Simulation summary

KCuH3 [I4/mcm, tetragonal]
functional: PBE+D3(BJ)
lowest optical phonon at the zone centre (negative if imaginary): 93.22 cm⁻¹

tetragonal tungsten disilicide, biaxially strained by -1.5% in the (100) plane
functional: DFT (PBE)
density of states within about 0.2 eV of the Fermi level: 0.091 states/eV per atom
energy relative to the unstrained cell: 10.33 meV/atom
mean in-plane stress, positive in tension: -8.178 GPa

VTaC2 [P4/mmm, tetragonal]
functional: r2SCAN meta-GGA
volume: 10 Å³/atom

PtPd2NiGe4 [Pm, monoclinic]
functional: PET-OMat-S (machine-learned potential)
energy of formation: -0.4 eV/atom

Pb2SnSeTe2 [Imm2, orthorhombic], +1.6% (010) biaxial strain, out-of-plane dimension fixed
functional: DFT (PBEsol)
energy relative to the unstrained cell: 5.676 meV/atom
mean in-plane stress, positive in tension: 1.769 GPa

Mg3InGaO6 [R3m, rhombohedral]
functional: DFT (PBE)
remark: doubtful
hole mass (harmonic mean over directions): 2.286 m_e

PdAuSn8 [C222]
functional: LAK
remark: doubtful: it includes the strain energy of another functional's geometry
energy of formation: 0.1 eV/atom

Al3PAs2 [Imm2, orthorhombic]
functional: r2SCAN meta-GGA
calculated smallest direct gap: 1.939 eV

ordered Hf0.25Ti0.75Si [Pmma, orthorhombic]
functional: DFT-LDA
lattice constant a: 3.644 Å
lattice constant b: 7.581 Å
lattice constant c: 8.415 Å
density: 6.207 g/cm³
mean distance to the nearest neighbour: 2.610 Å

ordered CoGe0.25Si0.75 [R3, rhombohedral], biaxially strained by -1.2% in the (10-10) plane
functional: MACE-MPA-0 (machine-learned potential)
energy relative to the unstrained cell: 4.464 meV/atom
mean in-plane stress, positive in tension: -5.458 GPa

Ti2Cl3Br3, sheet, +0.5% biaxial strain in its plane
functional: DFT (PBEsol)
largest spin moment on one atom: 0.730 μB
energy relative to the unstrained cell: -0.111 meV/atom
mean in-plane stress, positive in tension: 0.195 N/m

Ba2ZrSnO6 [P4/mmm, tetragonal]
functional: DFT (PBE)
volume: 15 Å³/atom